DFT results

Within r²SCAN, a neutral antimony-on-indium antisite in In2SbBi [P-4m2] (32-site supercell) is found to have a computed gap between the highest occupied and lowest unoccupied levels of 0.000 eV. Within LDA, a neutral titanium vacancy defect in CsTiTe2 [C2/c] (32-site supercell) is found to have a computed gap between the highest occupied and lowest unoccupied levels of 0.074 eV. Within SG4, ordered Sn0.0625Ge0.75Si0.1875 [P3m1] is found to have a computed gap between the highest occupied and lowest unoccupied levels of 0.000 eV. A phosphorus substitutional on selenium (site 1 of 2) in ordered MoS1.5Se0.5 [R3m] (1 in every 6 substituted) was studied in LDA, where its computed gap between the highest occupied and lowest unoccupied levels equals 0.000 eV. A nitrogen substitutional on oxygen in NaLiSeO4 [I-4] (with 6.25% nitrogen) was studied in r²SCAN+rVV10, where its computed gap between the highest occupied and lowest unoccupied levels equals 1.766 eV. Within LDA, Bi2Sb4S2Te7 [P3m1] is found to have a computed gap between the highest occupied and lowest unoccupied levels of 0.180 eV. A selenium substitutional on chlorine (site 1 of 2) in Fr2TaSCl5 [I4mm] (1 in every 20 substituted) was studied in HSE06, where its computed gap between the highest occupied and lowest unoccupied levels equals 1.504 eV, its total magnetic moment per cell equals 1 μB and its max. atomic spin moment m_s equals 0.525 μB. Within DD-RSH-CAM, Fe substituting for Zn (next to 1 Se and 3 Te) in MgZn3Se2Te2 [P3m1] (1 in 12) is found to have a computed gap between the highest occupied and lowest unoccupied levels of 2.051 eV, a total magnetic moment per cell of 4 μB and a max. atomic spin moment m_s of 3.711 μB. Within HSE06, an arsenic substitutional on sulfur (next to 2 Ca and 4 Sn) in CaSn3S4 [Cmmm] (1 in every 16 substituted) is found to have a computed gap between the highest occupied and lowest unoccupied levels of 0.000 eV. Within optB86b-vdW, Ge substituting for P (site 1 of 3) in Ga4Al3P3Sb4 [Cm] (1 in 9) is found to have a computed gap between the highest occupied and lowest unoccupied levels of 0.000 eV. A neutral tellurium vacancy defect (site 2 of 2) in BaPdTe [P-6m2] (36-site supercell) was studied in r²SCAN, where its computed gap between the highest occupied and lowest unoccupied levels equals 0.076 eV. Within rVV10, a neutral Te interstitial in Mo4SSe6Te [P3m1] (48-atom cell) (remark: doubtful: the cells may differ in a second way, such as a distortion that only some of them made, so their differences needn't come from the stated change) is found to have a computed gap between the highest occupied and lowest unoccupied levels of 0.000 eV. An indium substitutional on mercury in AgCuHgGeSe4 [I-4] (1 in every 4 substituted) was studied in HSE06, where its computed gap between the highest occupied and lowest unoccupied levels equals 0.000 eV. Within HSE06, Mn substituting for W in hexagonal WO3 [P6/mmm] (1 in 6) (remark: doubtful: the k-mesh, or the interpolation on it, may be too coarse) is found to have a computed gap between the highest occupied and lowest unoccupied levels of 0.239 eV. A germanium substitutional on aluminum in SrAl2S4 [Cccm] (1 in every 12 substituted) was studied in CAM-B3LYP, where its computed gap between the highest occupied and lowest unoccupied levels equals 3.599 eV, its total magnetic moment per cell equals 1 μB and its max. atomic spin moment m_s equals 0.197 μB. A sulfur substitutional on tellurium in Cu2CdSnTe4 [I-42m] (with 12.5% sulfur) was studied in PBEsol+D3(BJ), where its computed gap between the highest occupied and lowest unoccupied levels equals 0.000 eV.